Computed values

Task: estimate the r2SCAN result for orthorhombic CrSbS$_{3}$ (Pnma).
Answer: ΔE$_{f}$ -0.69 eV/atom